DFT-r2SCAN run on ZrTi2Al (space group P4/mmm) finished: avg. Bader vol. (Zr) = 19.2 Å^3, avg. Bader vol. (Ti) = 15.2 Å^3, avg. Bader vol. (Al) = 23.4 Å^3
DFT-r2SCAN run on Ti4Ta2In (space group C2/m) finished: principal EFG component Vzz at the Ta site = -6.20 ×10²¹ V/m², asymmetry parameter of the electric field gradient at Ta = 0.84, absolute value of the nuclear quadrupole coupling constant of tantalum = 475 MHz, frequency of the uppermost Ta NQR line = 94.0 MHz, principal EFG component Vzz at the In site = 11.2 ×10²¹ V/m², asymmetry parameter of the electric field gradient at In = 0.16
DFT-r2SCAN run on Ba2ScTiS6 (space group R-3m) finished: CIE 1976 lightness = 57, a* value = 5, CIE b* = 5, C*ab = 7
r2SCAN+rVV10 run on C15H13Br3N2O3 (space group P-1) finished: nearest-neighbour H–O distance = 0.98 Å, nearest-neighbour H–N distance = 1.03 Å, nearest-neighbour C–H distance = 1.08 Å, nearest-neighbour C–O distance = 1.23 Å, nearest-neighbour C–N distance = 1.29 Å, distance between nearest carbon atoms = 1.38 Å
DFT-r2SCAN run on SrPd2GeSi (space group I4mm) finished: Fermi-level density of states = 0.54 per eV per atom
r2SCAN + spin-orbit coupling run on Na2Lu(CO3)2F (space group C2/c) finished: VB spin splitting = 0.00 meV, valence-band spin-splitting coefficient α = 0.00 eV Å, energy separation of the spin-split conduction bands = 0.00 meV, linear spin-splitting coefficient of the conduction band = 0.00 eV Å
DFT-r2SCAN run on Sc6CSe3 (space group P21/c) finished: nearest-neighbour Sc–C distance = 2.25 Å, nearest-neighbour Sc–Se distance = 2.64 Å
r2SCAN+rVV10 run on Rb2KNaCl4 (space group Imma) finished: absolute value of the nuclear quadrupole coupling constant of sodium = 0.568 MHz, frequency of the uppermost Na NQR line = 0.317 MHz
DFT-r2SCAN run on LaBe3P3 (space group Pnma) finished: αs (opaque sample) = 64 %, visible transmittance T_vis at a film thickness of 10 nm = 44 %, spectral width of the hyperbolic regime = 0.00 eV, average imaginary part of the interband relative permittivity (800–2500 nm) = 2.4
DFT-r2SCAN run on BiInO4 (space group P2/c) finished: elastic constant C46 = -1.9 GPa
DFT-r2SCAN run on Au4InSi (space group P-1) finished: ρλ along the worst axis = 26.3 ×10⁻¹⁶ Ω m²
DFT-HSE06 run on C18H30N4S2 (space group P-1) finished: theoretical band gap = 4.82 eV
DFT-r2SCAN run on BaSrGa3 (space group Cmcm) finished: average net Bader charge per Ba atom = 1.10 e, average net Bader charge per Sr atom = 1.38 e, average net Bader charge per Ga atom = -0.83 e
DFT-r2SCAN run on Y3Mg3IrCuAl (space group P-6) finished: Y 4d partial density of states at the Fermi level per eV per Y atom = 1.33, Ir 5d partial density of states at the Fermi level per eV per Ir atom = 0.28, Cu 3d partial density of states at the Fermi level per eV per Cu atom = 0.082, Al 3p partial density of states at the Fermi level per eV per Al atom = 0.66
r2SCAN + spin-orbit coupling run on MnInAlS4 (space group I-4) finished: anisotropy constant K = 0.018 MJ/m³, magneto-crystalline anisotropy energy E_MCA = 0.018 meV per magnetic atom
r2SCAN+rVV10 run on Ag2MnP2S6 (space group C2/c) finished: elastic constant C46 = -0.4 GPa
DFT-r2SCAN run on Fe3Co2Pt3 (space group Immm) finished: avg. Bader vol. (Fe) = 10.1 Å^3, avg. Bader vol. (Co) = 10.7 Å^3, avg. Bader vol. (Pt) = 17.8 Å^3
r2SCAN+rVV10 run on Cs2Ca2BiSb (space group P4mm) finished: shear modulus = 8.7 GPa, Young's modulus E = 22.6 GPa, Poisson's ratio = 0.30, D_calc = 4.31 g/cc, incompressibility K = 19.0 GPa, A^U = 1.9
DFT-r2SCAN run on CeCo2Ga8 (space group Pbam) finished: atomic volume = 16.0 A^3/atom
DFT-HSE06 run on C14H11DyN2O11 (space group P-1) (remark: 4f levels left out) finished: theoretical smallest direct band-gap energy Eg,dir = 3.90 eV
DFT-r2SCAN run on MgNiAs (space group P4/nmm) finished: interband contribution to ε2 at 0.5 eV = 29, interband contribution to ε2 at 0.75 eV = 29, interband contribution to ε2 at 1 eV = 20, interband contribution to ε2 at 1.25 eV = 9.5, interband contribution to ε2 at 1.5 eV = 5.2, interband contribution to ε2 at 2 eV = 6.1
DFT-r2SCAN run on YAg5Cl8 (space group I-4) finished: avg. Bader vol. (Ag) = 19.7 Å^3, avg. Bader vol. (Y) = 14.1 Å^3, avg. Bader vol. (Cl) = 24.5 Å^3
DFT-r2SCAN run on HfZnIn2 (space group P4/mmm) finished: avg. Bader vol. (Hf) = 16.8 Å^3, avg. Bader vol. (Zn) = 17.7 Å^3, avg. Bader vol. (In) = 22.2 Å^3
r2SCAN+U run on Ra2GdCu2CoO7 (space group Pmmm) finished: E_f = -2.09 eV per atom
DFT-r2SCAN run on CuInZrSe3 (space group Cmcm) finished: absolute value of the nuclear quadrupole coupling constant of indium = 23.8 MHz, frequency of the uppermost In NQR line = 3.67 MHz, principal EFG component Vzz at the Zr site = 2.38 ×10²¹ V/m², asymmetry parameter of the electric field gradient at Zr = 0.99, absolute value of the nuclear quadrupole coupling constant of zirconium = 10.1 MHz, frequency of the uppermost Zr NQR line = 2.68 MHz
DFT-r2SCAN run on ZrNbPd (space group P4/nmm) finished: elastic constant C11 = 208 GPa, elastic constant C12 = 108 GPa, elastic constant C13 = 110 GPa, elastic constant C33 = 238 GPa, elastic constant C44 = 37.7 GPa, elastic constant C66 = 78.9 GPa
r2SCAN+U shifted to the HSE06 gap run on Ag2GaCrO4 (space group P-3m1) finished: theoretical absorption threshold measured from the band-gap energy = 0.59 eV, energy at which direct absorption first reaches 10 per micrometre = 4.00 eV, direct absorption coefficient at 589 nm = 0.00 per μm, ideal solar conversion efficiency of a 0.5 micron thick PV cell without phonon-assisted absorption = 3.6 %
DFT-r2SCAN run on YMgIr (space group P-62m) finished: E_f = -0.71 eV per atom
DFT-r2SCAN run on MgIn2 (space group Immm) finished: shear modulus = 12.4 GPa, Young's modulus E = 34.2 GPa, Poisson's ratio = 0.38, D_calc = 5.86 g/cc, incompressibility K = 46.4 GPa, A^U = 0.67
DFT-r2SCAN run on KCoC4O4 (space group C2/c) finished: absolute value of the nuclear quadrupole coupling constant of cobalt = 9.95 MHz, frequency of the uppermost Co NQR line = 2.07 MHz
DFT-r2SCAN run on Y2Cr2C3 (space group C2/m) finished: Y 4d partial density of states at the Fermi level per eV per Y atom = 0.32, Cr 3d partial density of states at the Fermi level per eV per Cr atom = 0.92, C 2p partial density of states at the Fermi level per eV per C atom = 0.083
DFT-r2SCAN run on Mg3Pd2Sn2 (space group C2/m) finished: DOS at EF with SOC = 0.29 per eV per atom